Computed values

* ScAlSiO5 (Pna21): r²SCAN crystal density 2.95 g/cc, cohesion energy 6.64 eV atom⁻¹
* Ir3O5 (Pmmm, No. 47): r²SCAN crystal density 9.98 g/cc, formation energy with respect to competing phases 405 meV/atom, cohesion energy 4.93 eV atom⁻¹, density of states at the Fermi level 0.62 per eV per atom
* SrZrSi (P21/m, No. 11): r²SCAN crystal density 3.98 g/cc, formation energy with respect to competing phases 82 meV/atom, cohesion energy 4.64 eV atom⁻¹, density of states at the Fermi level 0.42 per eV per atom
* NbS3-HP (P21/m): r²SCAN+rVV10 crystal density 4.24 g/cc, formation energy with respect to competing phases 46 meV/atom, cohesion energy 4.93 eV atom⁻¹, density of states at the Fermi level 0.09 per eV per atom [experiment: NbS3 (distorted ZrSe3 type, P-1): density 4.143 g/cm³]
* Au4PCl (I41/amd): r²SCAN+rVV10 crystal density 10.74 g/cc, formation energy with respect to competing phases 286 meV/atom, cohesion energy 3.29 eV atom⁻¹, density of states at the Fermi level 0.08 per eV per atom
* LiLa3HfTiO9 (P1, No. 1): r²SCAN crystal density 6.84 g/cc, formation energy with respect to competing phases 9 meV/atom, cohesion energy 6.90 eV atom⁻¹
* ZnZrTe3 (Pc, No. 7): r²SCAN+rVV10 crystal density 5.78 g/cc, formation energy with respect to competing phases 40 meV/atom, cohesion energy 3.84 eV atom⁻¹, density of states at the Fermi level 0.09 per eV per atom
* LiMgPdSn-type MnFeCoSi: r²SCAN crystal density 7.63 g/cc, formation energy with respect to competing phases 71 meV/atom, cohesion energy 4.63 eV atom⁻¹, density of states at the Fermi level 0.30 per eV per atom
* V3MnNi8 (Fmmm, No. 69): r²SCAN crystal density 8.41 g/cc, formation energy with respect to competing phases 45 meV/atom, cohesion energy 4.73 eV atom⁻¹, density of states at the Fermi level 0.73 per eV per atom
* FeGa2Sn (Pccn, No. 56): r²SCAN crystal density 7.65 g/cc, formation energy with respect to competing phases 95 meV/atom, cohesion energy 3.39 eV atom⁻¹
* Ru2O3(SO4) (P-1, No. 2): r²SCAN+rVV10 crystal density 5.03 g/cc, cohesion energy 4.84 eV atom⁻¹
* K2Si2B6O (R-3m): r²SCAN crystal density 2.54 g/cc, formation energy with respect to competing phases 56 meV/atom, cohesion energy 5.13 eV atom⁻¹
* famatinite Cu3SbS4 (I-42m, No. 121): r²SCAN crystal density 4.72 g/cc, formation energy with respect to competing phases 15 meV/atom, cohesion energy 3.57 eV atom⁻¹ [experiment: density 4.687 g/cm³ (famatinite, 299 K, X-ray density)]
* MgWN2 (R3m, No. 160): r²SCAN crystal density 10.02 g/cc, formation energy with respect to competing phases 39 meV/atom, cohesion energy 5.85 eV atom⁻¹
* CoZnGa (Pmmm, No. 47): r²SCAN crystal density 7.31 g/cc, cohesion energy 3.16 eV atom⁻¹, density of states at the Fermi level 0.253 per eV per atom
* CuMnOSe (P21/m): HSE06+D3 crystal density 5.66 g/cc
* In3Al2N5 (P21): r²SCAN crystal density 5.88 g/cc, formation energy with respect to competing phases 16 meV/atom, cohesion energy 4.53 eV atom⁻¹
* Pd3AgAuZn4Al (P4mm): r²SCAN+rVV10 crystal density 10.49 g/cc, formation energy with respect to competing phases 19 meV/atom, cohesion energy 3.55 eV atom⁻¹, density of states at the Fermi level 0.30 per eV per atom
* Ir4Si3 (R-3m, No. 166): r²SCAN crystal density 14.21 g/cc, formation energy with respect to competing phases 36 meV/atom, cohesion energy 6.73 eV atom⁻¹, density of states at the Fermi level 0.21 per eV per atom
* CaLa2IrO6 (P21/m, No. 11): r²SCAN+rVV10 crystal density 6.94 g/cc, formation energy with respect to competing phases 38 meV/atom, cohesion energy 6.35 eV atom⁻¹, density of states at the Fermi level 0.12 per eV per atom
* CuHfSnO5 (Cc, No. 9): r²SCAN+rVV10 crystal density 7.77 g/cc, cohesion energy 5.80 eV atom⁻¹
* Au2Al3Si5 (I-42m, No. 121): r²SCAN crystal density 5.35 g/cc, formation energy with respect to competing phases 347 meV/atom, cohesion energy 3.98 eV atom⁻¹, density of states at the Fermi level 0.40 per eV per atom
* Sc2HfO5 (P-1, No. 2), spin-paired calculation: r²SCAN crystal density 6.04 g/cc, cohesion energy 7.28 eV atom⁻¹
* Cu3VS3 (P1, No. 1): r²SCAN+rVV10 crystal density 5.08 g/cc, formation energy with respect to competing phases 128 meV/atom, cohesion energy 4.33 eV atom⁻¹, density of states at the Fermi level 0.16 per eV per atom
* In2N (P-3m1): r²SCAN crystal density 7.83 g/cc, formation energy with respect to competing phases 258 meV/atom, cohesion energy 3.00 eV atom⁻¹, density of states at the Fermi level 0.23 per eV per atom
* Sr2ZnTl2Sn (Cm, No. 8): r²SCAN crystal density 7.34 g/cc, formation energy with respect to competing phases 76 meV/atom, cohesion energy 2.53 eV atom⁻¹, density of states at the Fermi level 0.28 per eV per atom
* magnesium selenide (P4222, No. 93): r²SCAN crystal density 3.04 g/cc, formation energy with respect to competing phases 272 meV/atom, cohesion energy 3.32 eV atom⁻¹ [experiment: MgSe (cubic): density 4.2 g/cm³; MgSe (phase not stated): cohesive energy 662 kJ/mol (heats of formation)]
* Sn3Si (P-1): r²SCAN crystal density 5.14 g/cc, formation energy with respect to competing phases 60 meV/atom, density of states at the Fermi level 0.05 per eV per atom
* Y2TaS5 (C2/m, No. 12): r²SCAN+rVV10 crystal density 5.50 g/cc, formation energy with respect to competing phases 92 meV/atom, cohesion energy 5.93 eV atom⁻¹, density of states at the Fermi level 0.12 per eV per atom
* Sc2AlN3 (Pmn21, No. 31): r²SCAN crystal density 3.90 g/cc, formation energy with respect to competing phases 148 meV/atom, cohesion energy 6.18 eV atom⁻¹
* ZrAs2O5 (P1, No. 1): r²SCAN+rVV10 crystal density 5.16 g/cc, cohesion energy 5.43 eV atom⁻¹
* NaOsSb2 (P-1, No. 2), spin-paired calculation: r²SCAN crystal density 8.02 g/cc, cohesion energy 3.73 eV atom⁻¹, density of states at the Fermi level 0.15 per eV per atom